Relaxed structures from a DFT study of interstitial Mn at the 90° Shockley partial in Si (Fd-3m)

They can include metastable forms and reference structures, such as a clean host or a free molecule. Learned potentials proposed many of the starting structures, and made any amorphous part.

The defect in the dipole's cell (MnSi576, charge +2, net moment 5 μB), relaxed in r2SCAN:
577
Lattice="18.8433 -18.9121 -0.0004 21.0148 18.9121 -0.0003 0 0 15.3992" pbc="T T T"
Si 23.08 -12.992 0.044
Si 18.671 -12.2 0.041
Si 25.254 -12.161 0.035
Si 11.93 -9.844 0.034
Si 14.169 -9.045 0.001
Si 9.706 -5.786 0.048
Si 30.719 5.806 0.047
Si 26.257 9.06 0
Si 28.495 9.861 0.034
Si 15.18 12.16 0.019
Si 21.758 12.211 0.04
Si 17.354 12.997 0.045
Si 21.007 -16.15 0.105
Si 16.559 -15.344 0.095
Si 16.456 -12.984 0.05
Si 7.476 -6.653 0.054
Si 9.695 -3.37 0.069
Si 31.798 -2.852 0.102
Si 5.068 -2.748 0.111
Si 35.361 2.768 0.109
Si 8.645 2.894 0.128
Si 30.728 3.389 0.066
Si 4.34 3.568 0.103
Si 32.95 6.669 0.053
Si 23.972 13 0.05
Si 17.258 15.348 0.083
Si 23.872 15.359 0.096
Si 19.431 16.167 0.103
Si 37.952 -0.388 0.197
Si 2.482 0.405 0.198
Si 4.739 -0.392 0.264
Si 35.697 0.414 0.257
Si 31.338 -0.586 0.528
Si 9.089 0.617 0.534
Si 29.071 -0.598 1.42
Si 11.36 0.626 1.422
Si 15.744 -0.396 1.686
Si 22.412 -0.383 1.748
Si 18.006 0.396 1.748
Si 24.673 0.413 1.686
Si 26.355 -5.931 1.841
Mn 30.705 -4.5 1.828
Si 26.413 -3.597 1.799
Si 13.148 -3.472 1.822
Si 19.896 -3.54 1.823
Si 28.618 -2.872 1.78
Si 15.448 -2.741 1.816
Si 22.131 -2.731 1.812
Si 18.287 2.744 1.811
Si 24.972 2.757 1.815
Si 11.776 2.908 1.782
Si 27.271 3.489 1.82
Si 13.991 3.591 1.799
Si 20.522 3.551 1.822
Si 14.058 5.929 1.84
Si 15.293 -9.835 1.93
Si 21.941 -9.846 1.916
Si 28.492 -9.815 1.863
Si 17.525 -9.053 1.917
Si 24.138 -9.042 1.905
Si 30.746 -6.91 1.866
Si 17.557 -6.69 1.874
Si 24.148 -6.699 1.863
Si 13.085 -5.852 1.879
Si 19.79 -5.899 1.864
Si 20.633 5.91 1.864
Si 27.339 5.87 1.878
Si 16.263 6.697 1.863
Si 22.865 6.702 1.873
Si 9.682 6.78 1.858
Si 16.291 9.041 1.905
Si 22.901 9.065 1.917
Si 11.901 9.696 1.864
Si 25.132 9.849 1.93
Si 18.485 9.85 1.916
Si 17.695 -16.138 2.028
Si 19.893 -15.348 2.022
Si 13.091 -13.01 1.984
Si 19.784 -12.993 1.972
Si 15.319 -12.206 1.969
Si 21.982 -12.2 1.963
Si 10.815 -9.022 1.96
Si 10.827 -6.617 1.961
Si 32.95 -6.004 1.965
Si 6.32 -5.885 1.984
Si 6.245 -3.513 2.023
Si 35.074 -2.719 2.036
Si 8.466 -2.649 2.03
Si 31.959 2.672 2.028
Si 5.435 2.766 2.039
Si 34.184 3.529 2.022
Si 7.565 3.654 2.041
Si 7.5 5.985 1.967
Si 29.596 6.634 1.961
Si 29.61 9.039 1.96
Si 18.451 12.204 1.963
Si 25.108 12.22 1.97
Si 20.646 13.004 1.972
Si 20.538 15.358 2.022
Si 22.735 16.154 2.029
Si 32.953 -3.61 2.06
Si 1.413 -0.398 2.117
Si 39.02 0.414 2.116
Si 34.628 -0.384 2.212
Si 5.805 0.42 2.213
Si 8.085 -0.312 2.393
Si 32.343 0.333 2.394
Si 12.374 -0.305 3.417
Si 28.038 0.325 3.419
Si 25.747 -0.39 3.587
Si 14.668 0.404 3.587
Si 16.55 -3.538 3.747
Si 23.197 -3.53 3.738
Si 18.811 -2.749 3.744
Si 25.418 -2.731 3.717
Si 12.024 -2.646 3.739
Si 19.081 -0.398 3.679
Si 21.336 0.412 3.679
Si 14.999 2.747 3.716
Si 28.399 2.666 3.736
Si 21.609 2.762 3.743
Si 17.221 3.537 3.74
Si 23.869 3.552 3.746
Si 10.772 3.752 3.733
Si 18.635 -9.841 3.847
Si 25.217 -9.828 3.836
Si 27.417 -9.06 3.797
Si 20.851 -9.049 3.836
Si 14.197 -6.665 3.808
Si 20.879 -6.691 3.794
Si 27.406 -6.737 3.767
Si 29.628 -6.073 3.792
Si 16.451 -5.9 3.794
Si 23.093 -5.886 3.784
Si 29.589 -3.715 3.83
Si 17.328 5.894 3.783
Si 23.971 5.914 3.793
Si 10.777 6.057 3.774
Si 13 6.721 3.773
Si 19.541 6.698 3.793
Si 26.225 6.68 3.807
Si 13.016 9.042 3.813
Si 19.576 9.056 3.837
Si 15.207 9.828 3.833
Si 21.789 9.851 3.847
Si 16.559 -15.345 3.946
Si 16.455 -12.985 3.9
Si 23.079 -12.993 3.895
Si 18.671 -12.2 3.891
Si 25.253 -12.162 3.887
Si 11.93 -9.844 3.884
Si 14.169 -9.045 3.851
Si 7.476 -6.653 3.904
Si 9.706 -5.786 3.898
Si 9.695 -3.37 3.919
Si 30.728 3.387 3.918
Si 30.719 5.804 3.897
Si 32.95 6.669 3.903
Si 26.257 9.06 3.85
Si 28.495 9.861 3.884
Si 15.179 12.164 3.905
Si 21.758 12.211 3.892
Si 17.354 12.999 3.893
Si 23.972 13 3.9
Si 23.872 15.359 3.946
Si 21.006 -16.151 3.956
Si 31.775 -2.875 3.999
Si 5.068 -2.748 3.961
Si 37.951 -0.389 4.048
Si 2.482 0.405 4.049
Si 35.36 2.766 3.961
Si 8.646 2.894 3.978
Si 4.34 3.567 3.953
Si 17.258 15.35 3.971
Si 19.432 16.167 3.957
Si 4.739 -0.392 4.114
Si 35.696 0.411 4.121
Si 31.33 -0.592 4.383
Si 9.089 0.617 4.384
Si 29.062 -0.592 5.275
Si 11.36 0.626 5.272
Si 15.744 -0.395 5.537
Si 24.673 0.411 5.538
Si 22.412 -0.383 5.598
Si 18.006 0.396 5.598
Si 11.776 2.907 5.632
Si 13.991 3.59 5.65
Si 28.516 -9.806 5.718
Si 30.75 -6.792 5.721
Si 17.557 -6.69 5.724
Si 24.157 -6.697 5.712
Si 13.085 -5.852 5.729
Si 19.79 -5.899 5.714
Si 26.365 -5.93 5.697
Si 26.405 -3.592 5.654
Si 13.148 -3.472 5.672
Si 19.898 -3.54 5.671
Si 28.602 -2.854 5.716
Si 15.448 -2.74 5.665
Si 22.134 -2.732 5.661
Si 18.286 2.744 5.661
Si 24.972 2.756 5.665
Si 27.272 3.487 5.671
Si 20.522 3.551 5.672
Si 14.057 5.927 5.695
Si 20.633 5.91 5.714
Si 27.339 5.868 5.727
Si 16.261 6.7 5.712
Si 22.864 6.702 5.723
Si 9.683 6.79 5.71
Si 11.897 9.8 5.718
Si 13.091 -13.011 5.834
Si 19.784 -12.992 5.822
Si 15.319 -12.206 5.82
Si 21.982 -12.199 5.814
Si 15.293 -9.835 5.78
Si 21.941 -9.846 5.766
Si 17.525 -9.053 5.767
Si 10.815 -9.022 5.81
Si 24.138 -9.041 5.757
Si 10.827 -6.618 5.811
Si 32.924 -5.983 5.828
Si 6.319 -5.885 5.834
Si 7.504 5.988 5.818
Si 29.597 6.633 5.811
Si 16.287 9.045 5.758
Si 29.611 9.038 5.81
Si 22.9 9.065 5.767
Si 25.131 9.849 5.78
Si 18.482 9.852 5.766
Si 18.446 12.205 5.817
Si 25.108 12.22 5.82
Si 20.643 13.004 5.822
Si 17.695 -16.139 5.879
Si 19.893 -15.347 5.872
Si 32.866 -3.655 5.902
Si 6.245 -3.513 5.873
Si 34.991 -2.748 5.891
Si 8.466 -2.649 5.88
Si 31.96 2.666 5.878
Si 5.436 2.767 5.889
Si 34.182 3.529 5.873
Si 7.566 3.657 5.891
Si 20.538 15.359 5.876
Si 22.735 16.154 5.879
Si 1.412 -0.398 5.967
Si 39.019 0.414 5.968
Si 34.623 -0.404 6.065
Si 5.805 0.421 6.063
Si 8.085 -0.312 6.243
Si 32.344 0.327 6.244
Si 12.374 -0.305 7.267
Si 28.039 0.327 7.276
Si 25.748 -0.392 7.438
Si 14.668 0.404 7.437
Si 19.082 -0.398 7.529
Si 21.337 0.412 7.529
Si 27.416 -9.057 7.643
Si 20.881 -6.691 7.643
Si 27.42 -6.737 7.623
Si 29.636 -6.059 7.626
Si 16.452 -5.9 7.644
Si 23.096 -5.886 7.633
Si 29.664 -3.756 7.607
Si 16.551 -3.538 7.596
Si 23.193 -3.53 7.591
Si 18.812 -2.749 7.593
Si 25.412 -2.734 7.575
Si 12.024 -2.646 7.589
Si 14.999 2.747 7.567
Si 28.399 2.667 7.588
Si 21.609 2.762 7.593
Si 17.22 3.539 7.589
Si 23.869 3.552 7.596
Si 10.772 3.753 7.583
Si 17.326 5.895 7.633
Si 23.972 5.914 7.643
Si 10.779 6.058 7.622
Si 12.997 6.736 7.619
Si 19.54 6.699 7.643
Si 13.004 9.056 7.643
Si 23.079 -12.994 7.745
Si 18.671 -12.2 7.741
Si 25.252 -12.163 7.736
Si 11.93 -9.844 7.734
Si 18.636 -9.84 7.697
Si 25.22 -9.83 7.686
Si 14.169 -9.045 7.7
Si 20.85 -9.048 7.686
Si 14.197 -6.665 7.658
Si 9.706 -5.786 7.748
Si 30.72 5.803 7.747
Si 26.225 6.679 7.657
Si 19.574 9.057 7.687
Si 26.257 9.06 7.7
Si 15.2 9.831 7.686
Si 21.788 9.852 7.697
Si 28.495 9.86 7.734
Si 15.178 12.163 7.744
Si 21.756 12.211 7.741
Si 17.347 13.003 7.746
Si 23.971 13 7.75
Si 21.006 -16.151 7.805
Si 16.557 -15.344 7.796
Si 16.455 -12.985 7.75
Si 7.476 -6.653 7.753
Si 9.695 -3.37 7.769
Si 31.781 -2.876 7.833
Si 5.067 -2.748 7.811
Si 35.36 2.764 7.811
Si 8.646 2.895 7.828
Si 30.729 3.386 7.767
Si 4.339 3.566 7.803
Si 32.95 6.669 7.753
Si 17.246 15.354 7.804
Si 23.871 15.359 7.797
Si 19.421 16.166 7.805
Si 37.947 -0.39 7.898
Si 2.482 0.404 7.899
Si 4.738 -0.392 7.964
Si 35.692 0.409 7.965
Si 31.334 -0.599 8.233
Si 9.089 0.617 8.233
Si 29.066 -0.61 9.122
Si 11.36 0.626 9.121
Si 15.744 -0.396 9.386
Si 22.412 -0.383 9.448
Si 18.006 0.396 9.448
Si 24.673 0.411 9.388
Si 26.363 -5.926 9.54
Si 26.428 -3.589 9.5
Si 13.149 -3.472 9.522
Si 19.896 -3.54 9.523
Si 28.638 -2.889 9.483
Si 15.449 -2.741 9.515
Si 22.13 -2.731 9.512
Si 18.286 2.745 9.51
Si 24.973 2.756 9.515
Si 11.776 2.908 9.482
Si 27.271 3.49 9.52
Si 13.99 3.595 9.499
Si 20.522 3.551 9.522
Si 14.054 5.934 9.54
Si 15.294 -9.835 9.63
Si 21.942 -9.845 9.616
Si 28.518 -9.804 9.562
Si 17.525 -9.052 9.617
Si 24.138 -9.04 9.605
Si 30.743 -6.794 9.559
Si 17.558 -6.69 9.573
Si 24.159 -6.697 9.563
Si 13.085 -5.852 9.578
Si 19.792 -5.899 9.564
Si 20.633 5.91 9.563
Si 27.339 5.87 9.577
Si 16.26 6.7 9.562
Si 22.865 6.702 9.573
Si 9.683 6.792 9.558
Si 16.286 9.044 9.605
Si 22.9 9.065 9.616
Si 11.901 9.803 9.563
Si 25.131 9.849 9.629
Si 18.48 9.853 9.616
Si 17.695 -16.139 9.728
Si 19.892 -15.347 9.722
Si 13.092 -13.01 9.683
Si 19.784 -12.992 9.672
Si 15.319 -12.205 9.669
Si 21.982 -12.199 9.663
Si 10.815 -9.022 9.66
Si 10.827 -6.617 9.661
Si 32.917 -5.981 9.666
Si 6.319 -5.885 9.684
Si 32.867 -3.65 9.74
Si 6.245 -3.513 9.723
Si 34.992 -2.752 9.737
Si 8.466 -2.649 9.73
Si 31.961 2.668 9.728
Si 5.436 2.767 9.738
Si 34.183 3.531 9.721
Si 7.565 3.657 9.74
Si 7.505 5.988 9.666
Si 29.597 6.633 9.66
Si 29.611 9.038 9.659
Si 18.447 12.207 9.663
Si 25.107 12.219 9.669
Si 20.643 13.005 9.672
Si 20.534 15.36 9.722
Si 22.731 16.154 9.729
Si 1.411 -0.399 9.816
Si 39.018 0.414 9.815
Si 34.623 -0.407 9.912
Si 5.805 0.421 9.913
Si 8.085 -0.312 10.093
Si 32.346 0.332 10.087
Si 12.374 -0.305 11.116
Si 28.042 0.329 11.109
Si 25.751 -0.39 11.286
Si 14.668 0.404 11.286
Si 29.662 -3.754 11.414
Si 16.551 -3.538 11.447
Si 23.195 -3.53 11.439
Si 18.812 -2.748 11.444
Si 25.414 -2.733 11.409
Si 12.025 -2.646 11.439
Si 19.082 -0.398 11.379
Si 21.337 0.412 11.379
Si 14.999 2.747 11.414
Si 28.4 2.668 11.436
Si 21.609 2.762 11.443
Si 17.22 3.538 11.439
Si 23.87 3.552 11.446
Si 10.772 3.754 11.432
Si 18.636 -9.84 11.547
Si 25.22 -9.829 11.533
Si 27.416 -9.056 11.486
Si 20.851 -9.048 11.536
Si 14.198 -6.664 11.507
Si 20.881 -6.69 11.494
Si 27.421 -6.737 11.466
Si 29.637 -6.057 11.467
Si 16.452 -5.9 11.493
Si 23.096 -5.886 11.482
Si 17.327 5.895 11.481
Si 23.972 5.914 11.493
Si 10.779 6.058 11.47
Si 12.997 6.736 11.47
Si 19.54 6.699 11.492
Si 26.225 6.679 11.507
Si 13.004 9.057 11.488
Si 19.575 9.057 11.534
Si 26.257 9.06 11.55
Si 15.2 9.83 11.533
Si 21.788 9.852 11.546
Si 16.557 -15.344 11.645
Si 16.456 -12.985 11.6
Si 23.08 -12.994 11.594
Si 18.671 -12.2 11.591
Si 25.252 -12.162 11.584
Si 11.93 -9.844 11.584
Si 14.169 -9.045 11.55
Si 7.476 -6.653 11.603
Si 9.706 -5.786 11.598
Si 9.695 -3.37 11.618
Si 30.729 3.388 11.616
Si 30.72 5.804 11.597
Si 32.95 6.67 11.602
Si 28.495 9.86 11.583
Si 15.179 12.163 11.577
Si 21.757 12.211 11.59
Si 17.348 13.003 11.593
Si 23.971 13 11.6
Si 17.246 15.354 11.65
Si 23.871 15.359 11.645
Si 21.006 -16.151 11.655
Si 31.777 -2.876 11.671
Si 5.067 -2.748 11.661
Si 37.948 -0.39 11.747
Si 2.482 0.404 11.747
Si 35.36 2.765 11.659
Si 8.646 2.895 11.677
Si 4.339 3.567 11.653
Si 19.421 16.166 11.656
Si 4.738 -0.392 11.814
Si 35.693 0.41 11.809
Si 31.339 -0.598 12.076
Si 9.089 0.617 12.083
Si 29.072 -0.585 12.966
Si 11.36 0.626 12.971
Si 15.744 -0.395 13.236
Si 24.675 0.411 13.235
Si 26.404 -3.593 13.348
Si 28.6 -2.861 13.255
Si 22.414 -0.383 13.298
Si 18.006 0.396 13.298
Si 11.776 2.907 13.33
Si 13.991 3.59 13.347
Si 28.516 -9.805 13.407
Si 30.75 -6.79 13.397
Si 17.557 -6.69 13.423
Si 24.157 -6.698 13.413
Si 13.085 -5.852 13.428
Si 19.79 -5.899 13.413
Si 26.365 -5.929 13.383
Si 13.148 -3.472 13.372
Si 19.898 -3.54 13.373
Si 15.448 -2.74 13.365
Si 22.134 -2.731 13.361
Si 18.287 2.744 13.36
Si 24.973 2.756 13.365
Si 27.272 3.489 13.369
Si 20.522 3.551 13.372
Si 14.057 5.928 13.384
Si 20.633 5.91 13.412
Si 27.339 5.869 13.428
Si 16.261 6.699 13.412
Si 22.865 6.702 13.423
Si 9.683 6.791 13.406
Si 11.897 9.803 13.408
Si 13.092 -13.009 13.533
Si 19.784 -12.992 13.522
Si 15.319 -12.205 13.519
Si 21.982 -12.199 13.512
Si 15.293 -9.835 13.479
Si 21.942 -9.846 13.466
Si 17.525 -9.053 13.467
Si 10.815 -9.022 13.51
Si 24.138 -9.041 13.453
Si 10.827 -6.617 13.511
Si 32.925 -5.987 13.506
Si 6.32 -5.885 13.533
Si 7.504 5.988 13.515
Si 29.597 6.634 13.509
Si 16.288 9.043 13.45
Si 29.611 9.039 13.509
Si 22.901 9.065 13.466
Si 25.131 9.849 13.479
Si 18.482 9.851 13.465
Si 18.447 12.205 13.509
Si 25.108 12.22 13.519
Si 20.643 13.004 13.522
Si 17.696 -16.138 13.577
Si 19.893 -15.347 13.571
Si 32.867 -3.66 13.572
Si 6.245 -3.513 13.572
Si 34.99 -2.749 13.583
Si 8.466 -2.649 13.579
Si 31.96 2.67 13.579
Si 5.436 2.767 13.588
Si 34.183 3.531 13.57
Si 7.566 3.657 13.59
Si 20.539 15.359 13.568
Si 22.735 16.154 13.578
Si 1.412 -0.398 13.666
Si 39.02 0.414 13.663
Si 34.627 -0.403 13.759
Si 5.805 0.421 13.762
Si 8.085 -0.312 13.942
Si 32.349 0.333 13.931
Si 12.374 -0.305 14.966
Si 28.043 0.326 14.964
Si 25.751 -0.389 15.137
Si 14.668 0.404 15.136
Si 29.608 -3.704 15.197
Si 19.082 -0.398 15.229
Si 21.337 0.412 15.228
Si 27.419 -9.055 15.332
Si 20.879 -6.69 15.343
Si 27.409 -6.732 15.323
Si 29.632 -6.063 15.304
Si 16.452 -5.9 15.343
Si 23.093 -5.886 15.331
Si 16.55 -3.538 15.296
Si 23.195 -3.529 15.291
Si 18.812 -2.749 15.293
Si 25.416 -2.73 15.266
Si 12.024 -2.646 15.289
Si 14.999 2.747 15.264
Si 28.4 2.667 15.288
Si 21.609 2.762 15.293
Si 17.221 3.537 15.289
Si 23.869 3.552 15.295
Si 10.773 3.751 15.281
Si 17.328 5.894 15.331
Si 23.972 5.914 15.342
Si 10.777 6.057 15.317
Si 13 6.722 15.316
Si 19.541 6.698 15.342
Si 13.015 9.043 15.317
Si 18.636 -9.84 15.397
Si 25.219 -9.826 15.383
Si 20.851 -9.048 15.385
Si 14.197 -6.665 15.358
Si 26.225 6.68 15.357
Si 19.576 9.056 15.384
Si 15.207 9.824 15.385
Si 21.789 9.851 15.396
